Computed values

At the PBE+rVV10L level, ZrN(10-10) surface (P63/mmc) (8.2 Å film) shows a DOS within ~0.2 eV of E_F of 0.396 states/eV per atom.